{"compound": "HfZrNb2O8", "space_group": "I-42m", "method": "DFT (PBE)", "remark": "doubtful: it includes the strain energy of another functional's geometry", "energy of mixing from HfNbO4 and ZrNbO4 in the P-4m2 structure [meV/atom]": -0.273}